Computed values

Calculations on an O atom (bonded to 1 Si at 1.60 Å and 1 In at 2.07 Å with an angle of 131°; 5.4 Å from the defect's centre; 0.1 Å into the amorphous InGaZnO4 from the interface) at an O vacancy with added N (charge -1; 0.9 Å into the amorphous InGaZnO4 from the interface) in a stack of a-SiO2-coated a-InGaZnO4 with PBEsol ΔSCF on HSE06 geometries (remark: atoms' shifts narrowly missed their lab check; one small model of the interface) yield a ΔBE(O 1s) vs. the interior mean of defect-free amorphous InGaZnO4 of -0.20 eV, an initial-state contribution to the O 1s core-level shift relative to the mean line position inside defect-free amorphous InGaZnO4 of -1.02 eV and a screening contribution to the O 1s binding-energy shift with respect to the average inside the a-InGaZnO4 without the defect of 0.82 eV.
With harmonic transition-state theory on r2SCAN+rVV10//rev-vdW-DF2, we obtain for the reaction SiH3OC(CH3)(CHC(CH3)(O))* → acac* + SiH3* on Co/Si-terminated CoSi2(110) (acac: acetylacetonate) (remark: the same calculation in rev-vdW-DF2 missed its lab check on barriers; a lower, chelated state may have been missed; it probably has a faster way to split) a base-10 logarithm of the forward reaction rate constant in s⁻¹ at 200 °C of 3.0, a base-10 logarithm of the forward reaction rate constant in s⁻¹ at 300 °C of 4.6 and a base-10 logarithm of the forward reaction rate constant in s⁻¹ at 400 °C of 5.7.
With r2SCAN+SOC + Boltzmann transport with a constant mean free path, we obtain for Mg3Co2Ga7 (C2/c) (r2SCAN structure, axes a < c < b) (remark: the same calculation in r2SCAN missed its lab check; so anisotropic that a polycrystal's value can lie far from the mean) an apparent charge-carrier density from the modulus of the mean Hall constant at 295 K of 5.84 ×10²² cm⁻³ and a Hall mobility μH at 295 K per nanometer of mean free path of 0.511 cm2/V·s.
Calculations on the gas-phase reaction [InMe2(NH2)]2 → 2 InMe2(NH2) with a collision-limit estimate on ωB97M-V//PBE0-D3(BJ) (remark: not checked against measurements) yield an upper limit of log10 k∞ (k∞ in s⁻¹) at 200 °C of -1.6, an upper limit of log10 k∞ (k∞ in s⁻¹) at 300 °C of 2.3 and an upper limit of log10 k∞ (k∞ in s⁻¹) at 400 °C of 5.1.
Calculations on Cl on O's site in amorphous Ga2O3 (at an O site originally bonded to Ga at 1.86 Å, Ga at 1.86 Å, Ga at 1.91 Å) with DD-PBE0 (remark: a learned potential made the glass; not checked against measurements; one site in one model) yield a V_O filling energy per ½Cl2 (charge 0 vacant, +1 occupied, εF at the CBM, negative if energy is released) of 0.01 eV and a V_O filling energy per ½Cl2 (charge +2 vacant, +1 occupied, εF at the CBM, negative if energy is released) of -3.87 eV.
With ωB97M-V//r2SCAN+rVV10, we obtain for the reaction OH* + PhCOOH → C7H5O2* + H2O (PhCOOH = benzoic acid) on a-Al2O3 (7.2 OH/nm²) (1.11 nm² cell) (remark: not checked against measurements; one patch of a glass that a learned potential made; other bonds change too; the slab has a lower form) a reaction energy from the separated reactants to the separated products of -0.87 eV and a ΔE_des (gaseous product) of 0.34 eV.
With LAK on r2SCAN geometries, we obtain for an O atom (bonded to 1 In and 2 Ga; 3.97 Å from the defect) at interstitial H (charge -1; as H on metal; nearest metals In at 1.9 Å, In at 1.9 Å, Ga at 2.5 Å, Ga at 2.6 Å and In at 3.2 Å) in a-In-Ga-O (cation ratio In:Ga = 2:1) (remark: such values missed their lab check; a learned potential made the glass; usually not the lowest form at this charge; includes a lasting rearrangement of the glass) a C_Q (e²qQ/h) of ¹⁷O of 5.61 MHz.
With harmonic transition-state theory on optB88-vdW//rev-vdW-DF2, we obtain for the reaction Ru(EtCp)(dmpd)* → Ru(cyclo[C(CHCH3)CHCHCHCH])(dmpd)* + H* on Ru(0001) precovered with 10.1 H per nm² (1.59 nm² cell, dmpd: 2,4-dimethylpentadienyl) (remark: the same calculation in rev-vdW-DF2 missed its lab check on clean surfaces' barriers; the search may have missed a lower arrangement of the layer; may be too fast, as any rise to the separated fragments isn't counted) a base-10 logarithm of the forward reaction rate constant in s⁻¹ at 200 °C of 6.1, a base-10 logarithm of the forward reaction rate constant in s⁻¹ at 300 °C of 7.3 and a base-10 logarithm of the forward reaction rate constant in s⁻¹ at 400 °C of 8.1.
Calculations on ZnO:Mg (P6_3mc, N_Mg = 5.9×10²⁰ cm⁻³, substitutional on 1.39% of the Zn sublattice) (periodic array of neutral dopants, at the undoped r2SCAN lattice, no spin-orbit coupling) with r²SCAN (remark: the same calculation in HSE06 missed its lab check) yield a theoretical doping-induced band gap change between the host-like band edges of 0.034 eV.
With LDA, we obtain for tetragonal (P42/nmc) ZrO2 co-doped with 3.12 at.% Ca and 3.12 at.% Mo (cation basis) (stress-free, one quasi-random Zr30CaMoO64 cell) (remark: not checked against measurements) a shortest axis of the pseudocubic unit cell of 5.038 angstrom, an intermediate edge length of the pseudocubic cell of 5.051 angstrom and a longest cell edge in the pseudocubic setting of 5.103 angstrom.
Calculations on the removal of one surface atom as H2O(g) on bare HfO2(001) (monoclinic, rearranged, 11.4 HBr adsorbed per nm²) (1.05 nm² cell) with r2SCAN+rVV10 (remark: not checked against measurements; a rebuilt layer, which a real surface needn't reach; an upper bound) yield an E_removal (easiest site found, any ligands from the surface) of 1.87 eV.
With ωB97X-D3(BJ), we obtain for the gas-phase ligand exchange TaCl5 + AlH3 → TaHCl4 + AlH2Cl a length of the newly formed Ta–H bond in the first product of 1.73 angstrom, a Mayer bond order (MBO) of the newly formed Ta–H bond in the first product of 0.96, a Hirshfeld charge q(Ta) in the first product of 0.58 e, a length of the newly formed Al–Cl bond in the second product of 2.10 angstrom, a Mayer bond order of the second product's new aluminum–chlorine bond of 1.18 and a Hirshfeld (stockholder) charge on the second product's Al atom of 0.52 e.